When Sc(CH3NC(CH3)NCH2)(Me-amd)2 adsorbed on Sc/Si-terminated ScSi(010) (axes c < a < b) (Me-amd: N,N'-dimethylacetamidinate) is calculated with rev-vdW-DF2 (remark: the program warned about an electronic state), the r_max(Sc–C), adsorbate-internal bonds is 2.67 Å and the longest intra-adsorbate C-C bond length is 1.51 Å. When Zn-Si co-doped h-BN-like GaN (16.7% Zn, 16.7% Si of cation sites), constrained to be planar (stress-free, one quasi-random Ga32Zn8Si8N48 cell) is calculated with r2SCAN+rVV10, the ECN(N) is 3.4 and the average length of bonds to N is 1.906 Å. When the reaction MoHCp(CO)3(g) → Mo(s) + 5/2 C2H2(g) + 3 CO(g) + 1/2 H2(g) is calculated with ωB97M(2) with measured sublimation enthalpies (remark: the same calculation in ωB97M-V missed its lab check), the 298 K reaction enthalpy is 6.43 eV. We ran r²SCAN on a Zn atom (bonded to 4 O; 3.51 Å from the defect) at interstitial H (charge -1; as a hydroxyl; nearest metals Ga at 2.4 Å, Zn at 2.6 Å, In at 2.8 Å, Ga at 3.1 Å and Zn at 3.3 Å) in a-InGaZnO4 (remark: such values missed their lab check; a learned potential made the glass; metals trap two of the electrons, and in HSE06 such forms are almost never as stable as charge +1; includes a lasting rearrangement of the glass) and found that its ⁶⁷Zn quadrupole coupling constant (C_Q) is 32.6 MHz and its quadrupolar asymmetry parameter ηQ is 0.26. When the nearest metal to an H on metal at interstitial H (charge -1) in amorphous 4:2:3 indium-gallium-zinc oxide is calculated with LAK ΔSCF on r2SCAN geometries (remark: not checked against measurements; a learned potential made the glass; some sites include a lasting rearrangement of the glass; most sites probably have a lower form), the In 3d binding energy shift scatter (1σ, 14 sites where the selected atom is In) is 0.21 eV and the Zn 2p binding energy shift scatter (1σ, 7 sites where the selected atom is Zn) is 0.19 eV. We ran r2SCAN+rVV10 on an antiparallel bilayer of GaSe-type AlTe on InSe midway between AbbA BaaB and AbbA CbbC stacking (sites lettered from the bottom, anions in capitals, strained to a common lattice) (remark: not checked against measurements) and found that its energy relative to AbbA BaaB stacking is 17.34 meV per unit cell, its perpendicular distance between facing atomic planes of neighbouring layers is 3.493 Å and its ΔV (top vacuum − bottom vacuum) is 100.7 mV. When O-vacancy defect near the interface of an amorphous Al2O3 film on amorphous InGaZn4O7 (0.2 Å into the amorphous InGaZn4O7 from interface 2) is calculated with TASK (remark: one site in one model; a metastable level in HSE06; the glass itself may hold the carrier; a lower structure may be missing; the same calculation in HSE06 missed its lab check), the trap energy ET − EV for the +2/+1 transition, with respect to the a-InGaZn4O7 valence band is 2.02 eV. When the reaction Hf(NMe2)4 → HfC8H24N4(H)* (in which the surface's O-H bond parts, with what it took from the surface in brackets; Hf(NMe2)4 = tetrakis(dimethylamido)hafnium) at a full inhibitor layer of hexanethiol (bound by HexSH + OH* → C6H13S* + H2O; 4.2 per nm²) on amorphous HfO2 with 6.7 OH per nm² (1.19 nm² cell) is calculated with optB88-vdW//r2SCAN+rVV10 (remark: not checked against measurements; one patch of a glass that a learned potential made; other bonds change too), the energy of the adsorbed products relative to the separated reactants is -0.59 eV. When polar orthorhombic (Pca21) Hf0.5Zr0.5O2 with N on 1.56% of the anion sites and F on 1.56% of the anion sites (stress-free, one quasi-random Hf16Zr16O62NF cell, single domain, axis 1 the long one and 3 along the polarization as counted from fluorite) is calculated with LDA (remark: not checked against measurements), the piezoelectric modulus e33 is -1.46 C m⁻², the piezoelectric modulus e31 is -1.18 C m⁻², the piezoelectric modulus e32 is -1.47 C m⁻², the piezoelectric modulus e15 is -0.17 C m⁻² and the piezoelectric modulus e24 is 0.71 C m⁻². When the gas-phase dissociation SnH3I⁻ → SnH3⁻ + I is calculated with ωB97M-V//ωB97X-D3(BJ) (remark: not checked against measurements), the fragmentation energy at 0 K is 1.75 eV. We ran r2SCAN+rVV10 on V_O near the interface of amorphous HfO2 deposited on monolayer MoS2 (4.2 Å into the amorphous HfO2 from interface 1, at a site bonded to 3 Hf) (remark: one site in one model; a lower structure may be missing; the same calculation in HSE06 missed its lab check) and found that its spacing of the (q/q−1) and (q+1/q) charge transition levels, U_eff = ε(q/q−1) − ε(q+1/q), at q = +1 is 0.02 eV. We ran r2SCAN+rVV10 on AlN:B (layered hexagonal, planarity enforced, 25% of cation sites, adjacent (0001) planes filled sequentially) (stress-free, Al36B12N48 cell) (remark: not checked against measurements) and found that its lattice parameter a is 3.268 Å and its c-axis lattice parameter is 4.073 Å.